When an N atom (in C8H24N4O3Ta; bonded to 2 C and Ta; accepting an H bond from O; N-C 1.43 to 1.47 Å, N-Ta 2.17 Å; one of 3 alike) of the adsorbed product of the step O-Ta(NMe2)4* + O3 → O-Ta(NMe2)3(NMeCH2-OOOH)* (earlier: Ta(NMe2)5 binds at O-H and loses NMe2 as HNMe2) on α-cristobalite SiO2(101) with 4.9 single silanols per nm² (coverage 0.61 per nm²) is calculated with HSE06 ΔSCF on r2SCAN+rVV10 geometries (remark: not checked against measurements; the product may have lower forms), the shift of the N 1s binding energy relative to N bonded to 2 C and Ta in gaseous Ta(NMe2)5, mean over 5 alike atoms is 0.54 eV.

When migration of the chlorine interstitial in Ti5Si3 (pentatitanium trisilicide) (P6_3/mcm) (highest-lying saddle-point configuration for chlorine migration in the [001] direction, 3-fold coordinated by titanium) is calculated with DFT-r2SCAN, the ħω of Cl (softer of two modes perpendicular to the path, fixed host) is 49 meV and the higher Cl vibrational frequency ħω normal to the jump path in a rigid host lattice is 49 meV.

When an O atom (bonded to 1 In, 1 Ga and 1 Zn; 3.18 Å from the defect) at an O vacancy holding two H (charge 0; as two H on metals; the missing O was bonded to 3 In and 1 Ga; nearest metals Ga at 1.9 Å, In at 2.3 Å, In at 2.4 Å, In at 2.8 Å and Zn at 3.3 Å) in low-density non-crystalline InGaZnO4 (mass density 5.53 g/cm³) is calculated with LAK on r2SCAN geometries (remark: such values missed their lab check; a learned potential made the glass; includes a lasting rearrangement of the glass), the ¹⁷O NMR quadrupolar coupling parameter C_Q is 3.74 MHz.

We ran r2SCAN+rVV10 on rescaled r2SCAN geometries on S trapped at a vacancy of Mo in MoN (Pnma) (S next to 5 Mo and 4 N, host N displaced off the lattice sites) (remark: not checked against measurements; the small cell strains the interstitial, raising its energy) and found that its interstitial S–vacancy binding energy without zero-point correction (positive = attractive) is 1.47 eV and its E_b(S–vacancy) for interstitial S (positive = bound, incl. r²SCAN ZPE) is 1.47 eV.

We ran DFT-r2SCAN on the bcc Mo Σ13 (510)[001] symmetric tilt grain boundary containing Pt (one solute per 0.76 nm² of boundary area) (remark: only its sign was checked against measurements) and found that its Rice-Wang embrittlement energy per solute atom, signed negative for embrittlers and positive for cohesion enhancers, solute at its lowest-energy site on either fracture surface is -1.08 eV and its change in work of separation per unit area (solute at its most stable site on either fracture surface) is -0.23 J m-2.

When InP (F-43m) with Pb on 1.56% of the In sites (3.1×10²⁰ cm⁻³) (periodic array of neutral dopants, at the undoped r2SCAN+rVV10 lattice, no spin-orbit coupling) is calculated with DFT-r2SCAN (remark: not checked against measurements), the VBM energy of the doped crystal relative to the pristine VBM, after alignment at the host cores is -0.004 eV, the spectral weight retained by the valence band edge is 100 %, the VBM weight on Pb is 0.3 % and the exchange splitting of the valence band maximum (minority minus majority spin) is 0.010 eV.

When a Ga atom (bonded to 3 C, and to O of the surface) of intact adsorbed GaEt3 on β-Si3N4(0001) surface with 6.0 OH and 6.0 NH groups per nm² (0.67 nm⁻² coverage) is calculated with r2SCAN ΔSCF on r2SCAN+rVV10 geometries (remark: not checked against measurements; the surface is metastable, as it has a lower form), the Ga 2p3/2 chemical shift relative to Ga bonded to 3 C in gaseous triethylgallium is -1.22 eV, the initial-state part of the Ga 2p3/2 shift (relative to Ga bonded to 3 C in gaseous GaEt3) is -0.33 eV and the final-state (screening) part of the Ga 2p3/2 shift (relative to Ga bonded to 3 C in gaseous GaEt3) is -0.89 eV.

When barium-doped tetragonal Hf0.5Zr0.5O2 (space group P42/nmc) with Ba on 3.12% of its cation sites and compensating vacancies on 1.56% of its O sites (+3% biaxial strain relative to the polar phase's (111) plane, lowest-energy orientation for this phase, one Zr16Hf15BaO63 SQS cell) is calculated with DFT-PBEsol (remark: the same calculation in r2SCAN+rVV10 missed its lab check; the tetragonal cell is distorted, and is tetragonal only on average), the ΔE vs. polar Pca21 film is 21.7 meV per formula unit.

We ran HSE06 on r2SCAN+rVV10 geometries on Sr-doped antipolar orthorhombic Pbca Hf0.5Zr0.5O2 with 6.25% Sr on the cation sites and 3.12% charge-compensating O vacancies on the O sites (0% biaxial strain relative to the polar phase's (111) plane, lowest-energy orientation for this phase, one Hf15Zr15Sr2O62 SQS cell) (remark: not checked against measurements) and found that its ΔE vs. polar Pca21 film is -16.9 meV per formula unit.

We ran HISS on Si on C's site near the interface of SiO2 on 4H-SiC(1-100) (5.6 Å into the 4H-SiC from interface 2, at a site bonded to 4 Si) (remark: one site in one model; the same calculation in HSE06 missed its lab check) and found that its effective correlation energy U for defect charge q = +1 is 0.64 eV.

When the band of the S-H stretch of weakly hydrogen-bonded SH2 bonded to Zn (the 2nd highest in wavenumber of 3 such; one mode per cell) at the reacting site before the step S-H* + SiMe3(NMe2) → S-SiMe3* + HNMe2 on mixed adlayer of H2S, SH and H on sphalerite-structure ZnS(110), formed by adsorbing one molecule per top-layer Zn and dissociating a third of the molecules (cell area 1.2 nm²) is calculated with r2SCAN+rVV10 (remark: rough for a hydrogen-bonded group), the Morse estimate of the anharmonic vibrational wave number is 2240 cm-1.

When Zn on Pt's site in PtAl2 (Fm-3m) is calculated with PBEsol on r2SCAN geometries (remark: not checked against measurements), the Zn impurity formation energy, referenced to bulk Zn and bulk Pt is 2.39 eV.

When an O atom (bonded to 2 In and 2 Zn; 3.87 Å from the defect) at an O vacancy holding one H (charge +1; as H on metal; the missing O was bonded to 3 In and 2 Zn; nearest metals Zn at 1.9 Å, In at 2.1 Å, In at 2.5 Å, In at 2.7 Å and Zn at 2.7 Å) in amorphous In-Zn mixed oxide with a molar In-to-Zn ratio of 1:2 is calculated with LAK on r2SCAN geometries (remark: such values missed their lab check; a learned potential made the glass), the ¹⁷O NMR quadrupolar coupling parameter C_Q is 4.23 MHz.

When a Si atom (in Cl2Si; bonded to 2 Cl, and to 3 Rh of the surface) of reacted SiHCl3 (split into Cl2Si (on Rh), H (on Rh) and Cl (on Rh)) on bare Rh(111) (coverage 1.01 per nm²) is calculated with PBEsol ΔSCF on r2SCAN+rVV10 geometries (remark: not checked against measurements; other products may be lower), the work-function-corrected Si 2p3/2 binding-energy shift (φ of the adsorbate-free surface added) relative to Si coordinated by H and 3 Cl in the free SiHCl3 molecule is -3.67 eV.

When an O atom (bonded to 3 In and 1 Zn; 2.98 Å from the defect) at an O vacancy holding two H (charge 0; as two H on metals; the missing O was bonded to 3 In; nearest metals In at 1.9 Å, In at 2.3 Å, In at 2.4 Å, Zn at 3.2 Å and Zn at 3.3 Å) in amorphous In-Zn oxide (In:Zn = 1:1) is calculated with LAK on r2SCAN geometries (remark: such values missed their lab check; a learned potential made the glass; includes a lasting rearrangement of the glass), the ¹⁷O NMR quadrupolar coupling parameter C_Q is -2.32 MHz.

When an ordered monolayer of the thiol C7H8S (R-SH → RS* + H*, R = benzyl, H* on a surface anion) on clean α-Al2O3(0001) surface (2-molecule cell, 5.11 molecules/nm²) is calculated with optB88-vdW on rev-vdW-DF2 geometries (remark: this kind of calculation missed its lab check; such changes were mostly too negative), the work function change upon coating (vacuum level shift, no band bending) is 0.95 eV.

We ran r2SCAN+rVV10 on the reaction Ga(C2H5)2* → GaC2H5* + H* + C2H4(g) (β-hydride elimination; the group's β H atom goes to a surface Ge atom that is three or more bonds from its site) at the two atoms of one dimer (Ge-Ga(C2H5)2 and Ge-H) on otherwise clean Ge(001)-2×1 (2.56 nm² cell) (remark: the surface rearranged as it relaxed) and found that its new H-Ge bond length in the product is 1.54 Å.

We ran LDA on r2SCAN+rVV10 geometries on a shorted capacitor of wurtzite Al0.67Sc0.33N (0001) on Pt(111) and under Nb-ended NbN(111) (8 cation planes thick, ordered alloy with zigzag chains of the rarer cation, fcc Pt and rock-salt NbN strained to fit the film, abrupt single-domain model, at the bottom electrode) (remark: the same calculation in r2SCAN+rVV10 missed its lab check; the top electrode is strained by up to 5.0%; a band edge is near the Fermi level in r2SCAN+rVV10, so carriers may spill into the film; includes any change in the interface's bonding) and found that its ΔΦ_B for electrons (P away from electrode − P toward electrode) is -0.59 eV.

When Si(GeH3)3–GeH3 + H3O⁺(aq) (Si–Ge acid hydrolysis, SiGe cluster model) (adduct-free direct pathway, 1 M etchant, 3 added explicit waters) is calculated with ωB97M-V/C-PCM//B3LYP-D4 (remark: this method missed its lab check; the change with temperature is unreliable; probably too high, as the hydronium must stay beside the bond; ωB97M-V's barriers for Ge and SiGe are far above those from measured etch rates), the log10 of the Eyring rate constant per bond (s⁻¹) at 80 °C and 1 M etchant is -20.5 and the log10 of the Eyring rate constant per bond (s⁻¹) at 160 °C and 1 M etchant is -16.2.

We ran a collision-limit estimate on CCSD(T)//PBE0-D3(BJ) on the gas-phase reaction Rh(C5Me5)(chd) → Rh(C5Me5) + chd (chd: 1,3-cyclohexadiene) (remark: not checked against measurements) and found that its common logarithm of an upper bound on the high-pressure-limit rate constant in s⁻¹ at 300 °C is -13.4.

When the reaction AlH(CH3)2Cl* → Al(CH3)2Cl* + H* on Al-terminated NiAl(100) is calculated with harmonic transition-state theory on r2SCAN+rVV10//rev-vdW-DF2 (remark: the same calculation in rev-vdW-DF2 missed its lab check on barriers), the base-10 logarithm of the per-site reverse rate constant in s⁻¹ at 300 °C and unit coverages is 5.9.

When an As dangling bond (backed by two Ga and one Al) near the interface of Al2O3 on As-terminated GaAs(001) (1.0 Å into the GaAs from interface 2, the lower As-terminated (001) face of GaAs against Al2O3, total charge -1, reaction: As-H + H in a bond of the channel → bare As + H2) is calculated with HISS (remark: one path at one site in one model; a route with other bond changes is lower; the bonds that change differ from those named; not checked against measurements), the forward activation energy is 1.26 eV and the E_a,rev is 1.27 eV.

When an O atom (neighbours Ga at 1.86 Å (which has 3 O), Ga at 1.87 Å (4 O), Ga at 2.06 Å (5 O); 2.69 Å from the defect) at an O vacancy with one H 3.6 Å away (charge 0; as H on metal; the missing O was bonded to 2 Ga and 1 Zn; the metals nearest to the vacant site are Ga at 1.6 Å, Ga at 1.8 Å, Zn at 2.1 Å, Ga at 3.2 Å and Ga at 3.3 Å) in amorphous Ga-Zn mixed oxide with a molar Ga-to-Zn ratio of 2:1 is calculated with LAK on r2SCAN geometries (remark: not checked against measurements; a learned potential made the glass; this form is never the stable one in HSE06), the oxygen-17 isotropic hyperfine coupling (HFC) is -53.3 MHz, the ¹⁷O hyperfine tensor eigenvalue closest to zero is -39.7 MHz, the principal value of A(¹⁷O) with the second-largest magnitude is -40.1 MHz and the ¹⁷O hyperfine tensor eigenvalue of greatest magnitude is -80.1 MHz.

When an H atom (neighbours Ga at 1.72 Å (which has 4 O), Ga at 1.75 Å (4 O); nearest O at 2.48 and 2.54 Å) at an O vacancy holding one H (charge -1; as H on metal; the missing O was bonded to 1 In and 3 Ga; nearest metals Ga at 1.7 Å, Ga at 1.9 Å, Ga at 2.2 Å, In at 2.5 Å and Ga at 3.4 Å) in amorphous In-Ga oxide (In:Ga = 1:2) is calculated with LAK on r2SCAN geometries (remark: such values missed their lab check, which had only other elements; a learned potential made the glass; it may ionize in a larger cell; metals trap two of the electrons, and in HSE06 such forms are almost never as stable as charge +1), the ²H quadrupole coupling constant C_Q is 0.084 MHz and the asymmetry η_Q of the quadrupole coupling tensor is 0.04.

We ran rev-vdW-DF2 on an ordered monolayer of the thiol C11H22S (R-SH → RS* + H*, R = undec-10-enyl, H* on a surface anion) on (-111) face of bare monoclinic ZrO2 (2-molecule cell, 4.51 molecules/nm²) (remark: this kind of calculation missed its lab check; protons moved, so the layer isn't quite the equation's product) and found that its adlayer thickness from the outermost atom of the uncoated surface to that of the adsorbates, disregarding hydrogen is 11.7 Å.

When a Ge dangling bond (backed by two Si and one Ge) near the interface of SiO2 on relaxed Si0.5Ge0.5(001) (0.9 Å into the Si0.5Ge0.5 from interface 1, total charge 0, reaction: Ge• + H2S → Ge-SH + H) is calculated with LC-ωPBE + transition-state theory with a kT/h prefactor (remark: one path at one site in one model; the released atom ends up bonded, not free; r2SCAN's zero-point terms may not suit the hybrids; not checked against measurements), the log10 of the ZPE-corrected forward rate constant in s⁻¹ at 125 °C is -0.8, the log10 of the ZPE-corrected forward rate constant in s⁻¹ at 400 °C is 5.0, the log10 of the backward rate constant in s⁻¹, including ZPE correction, at 125 °C is 4.4 and the log10 of the backward rate constant in s⁻¹, including ZPE correction, at 400 °C is 8.1.

We ran RPBE//rev-vdW-DF2 on Si2H6 adsorbed on the Cl-precovered (8.5 nm⁻²), Co/Si-terminated CoSi(100) surface (surface cell area 1.17 nm²) (remark: the same calculation in rev-vdW-DF2 missed its lab check on clean surfaces; the surface itself rearranges; it may split as it lands; an adsorbed state may be short-lived; it binds differently on the clean surface) and found that its shift in adsorption energy vs. the clean surface (positive if weaker) is 1.51 eV.

When a Fe_Ga-As_N pair in wurtzite gallium(III) nitride (P6_3mc) (charge +1, spin 2, about C3v symmetry, nucleus: N with 1 Fe at 1.91 Å and 3 Ga at 1.95 to 1.98 Å, 1.91 Å from the atom with the most spin, mean of 3 alike) is calculated with DD-PBE0 on HSE06 geometries (remark: may be spin-contaminated), the a_iso(¹⁴N) is 3.68 MHz, the dipolar hyperfine coupling T of ¹⁴N (A∥ = A_iso + 2T) is 0.79 MHz and the spin-up minus spin-down electron count in the atom's Voronoi cell is 0.139 electrons.

When Hf-on-Si substitution near the interface between an orthorhombic Hf0.5Zr0.5O2(100) overlayer and amorphous SiO2 (1.2 Å into the amorphous SiO2 from interface 2, at a site bonded to 4 O, Fermi level at the VBM of orthorhombic Hf0.5Zr0.5O2, against hcp Hf and Si) is calculated with HISS (remark: one site in one model; a hybrid's energy for a metal is a doubtful reference; not checked against measurements), the ΔH_f (q = 0) is -1.72 eV.

When HCO* → CO* + H* on the Al-terminated Ni2Al3(10-11) surface is calculated with harmonic transition-state theory on RPBE//rev-vdW-DF2 (remark: a much lower path may exist), the log10 k_f(200 °C) in s⁻¹ is 1.7, the log10 k_f(300 °C) in s⁻¹ is 4.0, the log10 k_f(400 °C) in s⁻¹ is 5.6 and the base-10 logarithm of the per-site reverse rate constant in s⁻¹ at 300 °C and unit coverages is 10.7.

When gaseous Zr(OH)4 (name: tetrahydroxozirconium) is calculated with binary-encounter-Bethe (BEB) theory on G0W0 levels//ωB97X-D3(BJ) (remark: not checked against measurements), the total electron-impact ionization cross section at 12 eV is 0.198 Å², the total electron-impact ionization cross section at 15 eV is 1.68 Å², the total electron-impact ionization cross section at 20 eV is 4.31 Å², the total electron-impact ionization cross section at 30 eV is 8.03 Å², the total electron-impact ionization cross section at 50 eV is 11.6 Å² and the total electron-impact ionization cross section at 70 eV is 12.8 Å².

We ran RPBE//r2SCAN+rVV10 on the reaction Sn* + 4 F* + 4 Si(CH3)3(OCH3)(g) → Sn vacancy + Sn(OCH3)4(g) + 4 SiF(CH3)3(g) at a top Sn atom (originally bonded to 5 O and 1 F) on fluorinated rutile SnO2(110), with 9.3 F per nm² (1.29 nm² cell) (remark: r2SCAN+rVV10 missed its lab check on which materials etch; sensitive to the slab's thickness) and found that its ΔE_rxn per atom removed (overall reaction) is 1.67 eV.